First-principles data

Crystal, Space group, System, Theory, E_vac − E_CBM [eV]
orthorhombic As, Cmce, "atomically thin sheet, N = 2 layers", r²SCAN+D4, 4.01